Calculated properties

We ran TM on IrRbSe2 (R3m) and found that its mean electron effective mass is 0.34 m_e.
When BiSrBaBr (R-3m) is calculated with r²SCAN, the mean electron effective mass is 0.23 m_e.
We ran SCAN+rVV10 on SrGe2Br3Cl3 (Cm) (remark: doubtful) and found that its mean electron effective mass is 0.74 m_e.
We ran HSE06 on Mg4CdS2Se3 (Imm2) and found that its mean electron effective mass is 0.22 m_e.
When Al4P2AsSb (I-4) is calculated with PBEsol (remark: doubtful), the mean electron effective mass is 0.25 m_e.
When PtHgCl6 (C2/m) is calculated with r²SCAN, the mean electron effective mass is 2.07 m_e.
We ran PBEsol on ScNaGeBr3Cl3 (P1) (remark: doubtful) and found that its mean electron effective mass is 4.64 m_e.
We ran HSE06 on Al3As2Sb (I-4m2) (remark: doubtful) and found that its mean electron effective mass is 0.34 m_e.
When Al3Ga4NP6 (R3m) is calculated with r2SCAN+D3(BJ), the mean electron effective mass is 0.25 m_e.
We ran PBEsol on ZnMg3STe3 (R3m) and found that its mean electron effective mass is 0.15 m_e.
When LaTeF (P63/mmc) is calculated with PBEsol, the mean electron effective mass is 0.26 m_e.
We ran r²SCAN on Rb2HOCl (P21/m) and found that its mean electron effective mass is 0.44 m_e.
We ran mBJ on PbZrO4 (I41/a) and found that its mean electron effective mass is 0.53 m_e.
We ran vdW-DF-cx on RhKS2 (P-3m1) and found that its mean electron effective mass is 0.44 m_e.
We ran optB88-vdW on SnAsS3 (R-3) and found that its mean electron effective mass is 0.40 m_e.
We ran LDA on CdTiTeO6 (P312) and found that its mean electron effective mass is 0.47 m_e.
We ran r²SCAN on Pb4HgSTe4 (R3m) and found that its mean electron effective mass is 0.50 m_e.
We ran HSE06 on ordered CsBr0.75I0.25 (Cmmm) and found that its mean electron effective mass is 0.38 m_e.
When MgGeF6 (Fm-3m) is calculated with SOGGA, the mean electron effective mass is 0.59 m_e.
We ran mTASK on Cd2Mg5S7 (R3m) and found that its mean electron effective mass is 0.36 m_e.
We ran r2SCAN+D3(BJ)-ATM on PTaO4 (Amm2) and found that its mean electron effective mass is 1.35 m_e.
When AgGaSe2O8 (C2/m) is calculated with PBEsol, the mean electron effective mass is 0.41 m_e.
When BaMgPtO3 (C2/m) is calculated with r2SCAN+rVV10 (remark: doubtful), the mean electron effective mass is 0.47 m_e.
We ran r²SCAN on Cs5AuBr4 (I4/mmm) and found that its mean electron effective mass is 0.52 m_e.